DFT results

Within HSE06, chalcopyrite copper indium sulfide is found to have a unit-cell parameter a of 5.551 angstrom and a c of 11.19 angstrom. In experiments on CuInS2 (I-42d), a = 5.528, c = 11.08 Å (chalcopyrite, 298 K).
Within PBEsol, a neutral Ta_{Pt} center in TaRu2Pt [P4/mmm] (32 atoms/cell) is found to have a DOS near E_F (about ±0.4 eV) of 0.764 states/eV per atom.
Se substituting for N in CuCNS [P63mc] (1 in 8) was studied in MACE-MPA-0 (machine-learned potential), where its energy of substitution equals 1.96 eV.
the (001) MgZrSn surface [P4/nmm] (7.8 Å thin film) was studied in TM, where its vacuum work function equals 4.17 eV.
A (10-10) film of SrAl (film thickness ~12 Å) was studied in PBEsol, where its unit-cell parameter a equals 4.466 angstrom, its unit cell dimension b equals 16.57 angstrom, its average distance from each atom to its closest neighbor equals 2.946 angstrom and its thickness between the outermost atoms equals 10.23 angstrom.
Within HSE06, a Co_{Sn} center in 2H-tin(IV) sulfide (1 of 9 replaced) (remark: doubtful: it includes the strain energy of another functional's geometry) is found to have an energy of substitution of 1.51 eV.
Within HSE06+D3(BJ), a Te_{I} center in ZrVI6 [P-31m] (1 of 18 replaced) (remark: not the ground state; doubtful: it includes the strain energy of another functional's geometry) is found to have an energy of substitution of 1.91 eV.
Within PBEsol, the (10-10) Zr3Ir2RhGa3 surface [P-62m] (6.2 Å thin film) is found to have a calculated band-gap energy of 0.00 eV.
MgCd3TeSe3 [R3m] was studied in PBEsol, where its directional harmonic mean hole mass ⟨1/m_h*⟩⁻¹ equals 0.236 m_e, its G_VRH equals 14.43 GPa, its E_Hill equals 39.32 GPa, its highest Γ-point phonon frequency of the simulation cell equals 270.1 1/cm, its mixing enthalpy with respect to P-43m MgCd3Te4 and P-43m MgCd3Se4 equals 10.97 meV atom⁻¹ and its Poisson's ratio (Voigt–Reuss–Hill average) equals 0.362.
The (100) surface of LaPdMnGe2 [I-4m2] (8.5 Å film) was studied in HSE06 (remark: doubtful), where its vacuum work function equals 3.93 eV.
Cs2MgCl4 [I4/mmm] was studied in HSE06, where its calculated band-gap energy equals 6.19 eV.
Within r²SCAN+D3(BJ)-ATM, Ca2Pt4Al3Si [P-4m2] is found to have a DOS near E_F (about ±0.4 eV) of 0.446 states/eV per atom.
Within LDA, Ti substituting for Al in Co2FeAl [Fm-3m] (1 in 8) is found to have an energy of substitution of 0.46 eV.
Zn4Ge4TeSe3 [P3m1] was studied in HSE06 (remark: doubtful: this method may have relaxed the cell to another structure than the given one), where its cell volume per atom equals 24.2 A^3/atom.
The (10-11) surface of Ta2Mo5 [R-3m] (7.6 Å film) was studied in PBEsol, where its vacuum work function equals 4.06 eV.
YScIrZn [F-43m] was studied in PET-OMAD-S (machine-learned potential), where its lowest optical-branch frequency at the BZ center (negative for an imaginary mode) equals 89.78 1/cm.